Crystal	Symmetry	Theory	Result
Y2RuZn4	P4/nmm	r²SCAN	real part of the dielectric function at 633 nm 2.4; imaginary permittivity ε″ at 633 nm 31
tetragonal intermetallic MnFe2Ru	I4/mmm	r²SCAN	E_f 0.05 eV atom⁻¹
tetragonal palladium oxide PdO2	P42/mnm	r²SCAN	average QTAIM atomic volume of Pd 10.9 Å^3; average QTAIM atomic volume of O 10.6 Å^3
C11H11BrO2S	Cc	r2SCAN+rVV10	mean Bader charge on carbon atoms 0.04 e; mean Bader charge on hydrogen atoms 0.07 e; mean Bader charge on oxygen atoms -1.25 e; mean Bader charge on sulfur atoms 1.38 e; mean Bader charge on bromine atoms -0.10 e
monoclinic intermetallic Sr3Pd2Zn4	C2/m	r²SCAN	stiffness coefficient c46 -3.2 GPa
La2GaAl5	Amm2	r²SCAN	V/N 22.3 Å^3/atom
C17H18FeO	P1	r2SCAN+rVV10	hull distance 182 meV/atom; E_coh 4.94 eV atom⁻¹; density 1.55 g/cc
monoclinic hafnium zirconium palladium phosphide HfZr2Pd4P4	Pm	r²SCAN	stiffness coefficient c44 75.2 GPa; stiffness coefficient c55 58.5 GPa; stiffness coefficient c66 88.7 GPa; stiffness coefficient c15 0.3 GPa; stiffness coefficient c25 -2.6 GPa; stiffness coefficient c35 8.4 GPa